Crystal; Space group; System; Theory; Theoretical band-gap energy [eV]
Mg₆ZnO₇; R3̄m, rhombohedral; at 8 GPa; r2SCAN meta-GGA; 4.63